Computed values

Task: estimate the HSE06 hybrid DFT result for O-vacancy defect in a-InGaZnO4 cooled at 270 K ps⁻¹ (structure 3, 168 atoms per cell, E_F = E_C, μ = ½E(O2)) (remark: a learned potential made the glass; not checked against measurements; corrected for the glass's own relaxation).
Answer: sum of the lowest formation energy and the long-range migration barrier, charge +2 3.65 eV

Q: What does rev-vdW-DF2 give for dissociation of adsorbed cyclo[C(O)CCHCH2CCHCHCH2] into cyclo[C(O)CCHCHCCHCHCH2]* and H* on Rh(211) (remark: not checked against measurements)?
A: The reaction energy with each species adsorbed separately is -0.28 eV.

Task: estimate the PBE0-D3(BJ)//ωB97X-D3(BJ) result for the production of NCO⁻ plus GeCl3 by dissociative attachment of a free electron to vapor-phase GeCl3(NCO) (remark: not checked against measurements).
Answer: thermodynamic threshold energy at 0 K 0.39 eV

Task: estimate the HSE06 hybrid DFT result for a C substitutional on O neighboring a C substitutional on Si in α-quartz silicon(IV) oxide (#154) (charge -1, spin 1/2, about C1 symmetry, nucleus: O with 2 Si at 1.58 to 1.65 Å, 2.66 Å from the atom with the most spin) (remark: this charge is never the stable one).
Answer: ¹⁷O hyperfine coupling (A_xx + A_yy + A_zz)/3 -11.0 MHz, ¹⁷O anisotropic hfi parameter (A∥ − a)/2 -2.64 MHz, nuclear quadrupole coupling constant of ¹⁷O -5.89 MHz, asymmetry parameter of the electric-field-gradient (EFG) tensor 0.27, net unpaired spin inside the atomic Voronoi polyhedron 0.016 electrons and s-orbital spin population in the atom's PAW sphere 0.001 electrons

Task: estimate the r2SCAN meta-GGA result for Au_i diffusion in 4H-carborundum (path: the lowest for long-range travel within one plane, charge -1) (remark: a rival form or path lies close; not checked against measurements).
Answer: lowest eigenvalue of the saddle-point elastic dipole tensor relative to the orientation-averaged ground state (positive for lattice expansion) -4.7 eV, second-largest eigenvalue of the migration dipole tensor P_sad − ⟨P_gs⟩, ground state averaged over its orientations, positive sign for dilation 3.9 eV and largest eigenvalue of ΔP_ij = P_ij(saddle) − ⟨P_ij(ground state)⟩ averaged over orientations (positive for lattice expansion) 17.7 eV

Q: What does r²SCAN+rVV10 give for a Pca2_1 HfO2 (001) slab in vacuum (8 cation layers) (polar axis along c, 2 H2O adsorbed on each surface and 1 H⁺ transferred from the positive to the negative surface per 26 Å² cell) (remark: the same calculation in HSE06 missed its lab check; sensitive to the arrangement of H; the k-mesh can miss a band edge)?
A: The depth of the bulk valence band maximum below the vacuum level of the positive polar face is 6.16 eV and the ionisation energy from the bulk band edge (polarisation's negative face) is 5.24 eV.

Q: What does transition-state theory on optB88-vdW//r²SCAN+rVV10 give for the reaction [C2H5O]* + HfCl4 → Cl* + [C2H5O]HfCl3 at a full inhibitor layer of ethanol (bound by EtOH + OH* → C2H5O* + H2O; 4.1 per nm²) on amorphous TiO2 with 4.1 OH per nm² (1.46 nm² cell, gas at 10 Pa) (remark: not checked against measurements; a higher saddle may lie on the way; no saddle was found; one patch of a glass that a learned potential made; the adsorbed product is only the whole precursor, with a bridging ligand; the products lie above the transition state; with estimated vibrations)?
A: The log10 of the net rate per site in s⁻¹ at 150 °C, ignoring competing reactions is -0.1, the log10 of the net rate per site in s⁻¹ at 250 °C, ignoring competing reactions is 3.7 and the log10 of the net rate per site in s⁻¹ at 350 °C, ignoring competing reactions is 4.1.

Task: estimate the CCSD(T)//PBE0-D3(BJ) result for the gas-phase reaction TeH(hmds) → TeH + hmds (hmds: bis(trimethylsilyl)amido) (remark: not checked against measurements; spin-orbit coupling is treated only roughly).
Answer: bond-breaking enthalpy at 298 K 234.5 kJ/mol

Q: What does rev-vdW-DF2//PBE0-D3(BJ) give for the gas-phase reaction Al(CH3CH(CH2)CH3)2F → Al(CH3CH(CH2)CH3)2 + F (remark: not checked against measurements)?
A: The enthalpy of reaction at 298 K is 672.0 kJ/mol.

Task: estimate the transition-state theory on HSE06-D3(BJ)//r²SCAN+rVV10 result for the reaction RuCpEt(CO)2 → RuC9H10O2* (in which the surface's Si-N bond parts; RuCpEt(CO)2 = dicarbonyl(cyclopentadienyl)(ethyl)ruthenium) at a full inhibitor layer of acetylacetone (enol) (bound by Hacac + NH2* → C5H7O2* + NH3; 3.4 per nm²), less one molecule per cell, on amorphous Si3N4 with 4.3×10¹⁴ cm⁻² NH2 and 4.3×10¹⁴ cm⁻² NH (1.16 nm² supercell, gas pressure 10 Pa) (remark: not checked against measurements; its edge-sharing tetrahedra may be unusually reactive; one patch of a glass that a learned potential made; the product can fall back, so it assumes a further step that takes 1 s; the slab has a lower form; with estimated vibrations).
Answer: log10 of the net rate per site in s⁻¹ at 150 °C, ignoring competing reactions -26.7, log10 of the net rate per site in s⁻¹ at 250 °C, ignoring competing reactions -24.6 and log10 of the net rate per site in s⁻¹ at 350 °C, ignoring competing reactions -23.1

Q: What does GGA-PBEsol give for the band of the Ge-Si stretch of SiH2 bonded to Ge and Si (mixed with the motion of the slab's own bonds; one mode per cell) at the reacting site after the step Si2H6(g) → Si2H5* + H* (at the two atoms of one dimer (bare Si and bare Ge)) on clean Si(001)-(2×1) surface (cell area 2.4 nm²) (remark: the product may have lower forms)?
A: The average bond length for the stretching mode is 2.383 Å.

Q: What does harmonic transition-state theory on r²SCAN+rVV10//rev-vdW-DF2 give for CH3NH* → CH3* + NH* on Al-terminated γ-TiAl(110) (remark: the same calculation in rev-vdW-DF2 missed its lab check on barriers; the slab's lower magnetic state isn't used)?
A: The log10 k_f(200 °C) in s⁻¹ is -4.5, the log10 k_f(300 °C) in s⁻¹ is -1.3, the log10 k_f(400 °C) in s⁻¹ is 1.0 and the lg(k_rev/s⁻¹) at 300 °C, site-normalised, unit coverages is -7.6.